Within r²SCAN, orthorhombic BaSrHfSnO6 (Pmmm, no. 47) (ε_[010] = -0.8%, uniaxial) (remark: doubtful) is found to have a hole mass (harmonic mean over directions) of 1.201 m_e. monoclinic Na3F2Cl (C2/m, no. 12) was studied in GGA-PBEsol (remark: doubtful), where its hole mass (harmonic mean over directions) equals 4.659 m_e.